Calculations on LaZn3In (Cmme) with r2SCAN yield an atomic volume of 21 Å³ per atom.

Calculations on LiTl5Br6 (C2/m, no. 12) with r2SCAN+rVV10 yield an atomic volume of 33 Å³ per atom.

Calculations on NiPu2ZrS5 (Cmc21, no. 36) with r2SCAN yield an atomic volume of 20 Å³ per atom.

Calculations on HfTiCoIr (F-43m) with r2SCAN yield an atomic volume of 16 Å³ per atom.